Simulation summary

Compound; Symmetry; System; Theory; Result
rhombohedral In6MoO12; R-3; temperature: 300; Boltzmann equation in PET-MAD, on a structure that the potential relaxed and DFT didn't; "share of the lattice thermal conductivity that is tunnelling between modes at 300 K by the Boltzmann equation in a learned potential 40 %; share of the heat-carrying phonons' scattering that is by four-phonon collisions at 300 K by the Boltzmann equation in a learned potential 6 %; free path beyond which half of the heat is carried at 300 K by the Boltzmann equation in a learned potential 7.5 nm"
rhombohedral NaBi(CO3)2; R-3; -; DD-r²SCANH with spin-orbit coupling; excess of the least direct gap over the band gap by DD-r2SCANH 0.12 eV
trigonal CsSrBiCl6; P312; -; r²SCAN+rVV10; energy of formation -2.03 eV per atom
tetragonal LiPtH; P4/mmm; -; vdW-DF-cx; net moment 0.00 μB per atom
orthorhombic Cs2TeSe2; Imm2; -; r²SCAN+rVV10; volume 37.0 Å³ per atom
monoclinic CsGaO2; C2/c; -; r²SCAN, of the electrons alone, at long wavelengths; "refractive index 1.660; birefringence 0.115"
SbF3; C2/c; -; HSE06+D3; net moment 0.00 μB per atom
tetragonal NaLiRa2F6; P4/mmm; -; DFT (r2SCAN); "electronic permittivity 2.48; lowest optical vibration at Γ 48 cm⁻¹; highest vibration at Γ, with the longitudinal shift 550 cm⁻¹; mean frequency of the polar vibrations 101 cm⁻¹"